Simulation summary

O vacancy near the amorphous SiO2/β-Ga2O3(-201) interface, 5.8 Å into the amorphous SiO2 from interface 2, at a site bonded to 2 Si; TASK (remark: one site in one model; a metastable level in HSE06; not converged with the cell's size; the same calculation in HSE06 missed its lab check); ε(+2/+1) above the β-Ga2O3 valence band maximum: 2.52 eV; ε(+1/0) above the β-Ga2O3 valence band maximum: 0.29 eV
O vacancy with added N near the interface of amorphous Al2O3 on β-Ga2O3(-201), 0.7 Å into the amorphous Al2O3 from interface 2; TASK (remark: one site in one model; a metastable level in HSE06; includes a wider rearrangement of the stack; an unsure charge correction; the same calculation in HSE06 missed its lab check); ε(+5/+4) above the β-Ga2O3 valence band maximum: 1.17 eV